According to revTPSS, C1 Si3 in P-3m1 has a density of states within about 0.2 eV of the Fermi energy of 0.210 states/eV per atom.